Simulation summary

crystal & space group & functional & result \\
\hline
C$_{13}$H$_{21}$Cl$_{2}$Ir & P$\bar{1}$ & r²SCAN+rVV10 & Bader partial charge averaged over Ir sites 0.82 e; Bader partial charge averaged over C sites -0.03 e; Bader partial charge averaged over H sites 0.03 e; Bader partial charge averaged over Cl sites -0.55 e \\
Ba$_{2}$In$_{4}$Ga$_{3}$Bi & P$\bar{4}$m2 & r²SCAN & Bader partial charge averaged over Ba sites 1.27 e; Bader partial charge averaged over In sites -0.16 e; Bader partial charge averaged over Ga sites -0.46 e; Bader partial charge averaged over Bi sites -0.54 e \\
Li$_{2}$BiSbSe$_{4}$ & P2/m & r²SCAN & Bader partial charge averaged over Li sites 0.91 e; Bader partial charge averaged over Bi sites 1.18 e; Bader partial charge averaged over Sb sites 1.06 e; Bader partial charge averaged over Se sites -1.01 e \\
La$_{3}$Co$_{4}$Sn$_{4}$ & C2/m & r²SCAN & Bader partial charge averaged over La sites 1.48 e; Bader partial charge averaged over Co sites -0.38 e; Bader partial charge averaged over Sn sites -0.73 e \\